{"compound": "ordered Hf₀.₅Ti₀.₅SeTe", "system": "two-dimensional (2D) nanosheet, uniaxial ε = +1.5% along the shortest lattice translation", "method": "DFT (PBEsol)", "remark": "doubtful", "electronic DOS in a window of about ±0.2 eV centered on the Fermi energy [states/eV per atom]": 0.279}